Calculated properties

Formula, Case, Theory, Remark, Result
"freestanding (011)-oriented Hf0.5Zr0.5O2 thin film 8 cation layers thick, cut from the ferroelectric orthorhombic Pca2_1 phase", "P along c, Hf and Zr ordered on alternate planes, 1×2 in-plane supercell, transfer of 1 O²⁻ per 75 Å² from the negative side to the positive side", r²SCAN+rVV10, not checked against measurements; the bare film is only metastable, "ΔE per added surface charge pair vs. the bare slab (ΔE < 0 is favorable) -1.468 eV; ionisation potential shift relative to the clean slab (measured from the bulk valence band maximum, averaged over the two faces) 0.20 eV"
"freestanding (100)-oriented HfO2 thin film 6 cation layers thick, cut from the ferroelectric orthorhombic Pca2_1 phase", "substitutions of 2 N for 3 O on both sides, 1 per 25 Å² cell on each, polar c-axis", one-shot HSE06 on r²SCAN+rVV10 orbitals and geometries, not checked against measurements; the bare film is only metastable, "substitution energy relative to the bare film per 3 O replaced with 2 N, with NH3 as reactant and H2O as product (negative if favourable) 4.887 eV; ionisation potential shift relative to the clean slab (measured from the bulk valence band maximum, averaged over the two faces) 0.20 eV"
"freestanding (011)-oriented ZrO2 thin film 8 cation layers thick, cut from the ferroelectric orthorhombic Pca2_1 phase", "bulk P along [001], H2O surface density of 1 per 38 Å² on each of the two faces", LDA on r²SCAN+rVV10 geometries, the same calculation in r2SCAN+rVV10 missed its lab check; includes the effect of the field from its faces' net charge; the bare film is only metastable; it may have no barrier to the lower form; only metastable, adsorption energy per H2O relative to the bare film (negative if favorable) -2.063 eV